compound & symmetry & system & theory & remark & result \\
\hline
ordered In$_{0.25}$Al$_{0.75}$As & P$\bar{4}$3m & Na atom occupying an Al lattice site (Na$_{\mathrm{Al}}$), ordered phase of the alloy & HSE & not converged with the cell's size & spectral width of the emission at T = 300 K (e⁻ capture, initial q = -1) 0.31 eV \\
ordered Mg$_{0.125}$Zn$_{0.875}$Se & F$\bar{4}$3m & As atom occupying a Zn lattice site (As$_{\mathrm{Zn}}$), ordered compound, not a random alloy, Wyckoff site 4b, 4 × Se at d$_{avg}$ = 2.47 Å & HSE & - & emission FWHM at 300 K for hole capture in charge state 0 0.50 eV \\
zinc-blende ZnS & F$\bar{4}$3m & Ag atom occupying a Zn lattice site (Ag$_{\mathrm{Zn}}$) & HSE & a charge may not be stable; a lower state may be missing & spectral width of the emission at T = 300 K (e⁻ capture, initial q = 0) 0.28 eV \\
ordered In$_{0.25}$Al$_{0.75}$P & P$\bar{4}$3m & Ti at an interstitial site (Ti$_{\mathrm{i}}$), ordered phase of the alloy & DD-RSH-CAM & a lower state may be missing; this method missed its lab check on levels & spectral width of the emission at T = 300 K (e⁻ capture, initial q = +2) 0.24 eV \\
ordered In$_{0.5}$Al$_{0.5}$P & P$\bar{4}$m2 & Rh atom occupying an Al lattice site (Rh$_{\mathrm{Al}}$) & DD-RSH-CAM & a lower state may be missing & spectral width of the emission at T = 300 K (e⁻ capture, initial q = +1) 0.30 eV \\
zinc-blende Ge$_{0.5}$Si$_{0.5}$ & - & Cu atom occupying a Ge lattice site (Cu$_{\mathrm{Ge}}$) & DD-RSH-CAM & a charge may not be stable; this method missed its lab check on levels & spectral width of the emission at T = 300 K (e⁻ capture, initial q = 0) 0.24 eV \\
ferroelectric TaLiO$_3$ & - & Pt atom occupying a Li lattice site (Pt$_{\mathrm{Li}}$) & DD-RSH-CAM & a charge may not be stable & emission FWHM at 300 K for hole capture in charge state +2 0.87 eV \\
c-BN & - & Li atom occupying a B lattice site (Li$_{\mathrm{B}}$) & DD-RSH-CAM & - & spectral width of the emission at T = 300 K (e⁻ capture, initial q = -1) 0.69 eV \\
ordered Hf$_{0.5}$Zr$_{0.5}$O$_2$ & Cmmm & Re atom occupying a Hf lattice site (Re$_{\mathrm{Hf}}$) & HSE & - & spectral width of the emission at T = 300 K (e⁻ capture, initial q = +1) 0.70 eV \\
ordered inverse spinel SnZn$_2$O$_4$ & P4$_1$22 & Ni atom occupying a Zn lattice site (Ni$_{\mathrm{Zn}}$), at the 4a Wyckoff position with 6 O nearest neighbours, average distance 2.13 Å & HSE & this method missed its lab check on levels & spectral width of the emission at T = 300 K (e⁻ capture, initial q = +1) 0.74 eV \\
ordered GeSe$_{0.75}$S$_{0.25}$ & P$\bar{1}$ & Re atom occupying a Ge lattice site (Re$_{\mathrm{Ge}}$), ordered alloy, Wyckoff 2i, site coordination 1 S + 2 Se, d$_{avg}$ = 2.53 Å & HSE & - & spectral width of the emission at T = 300 K (e⁻ capture, initial q = 0) 0.26 eV \\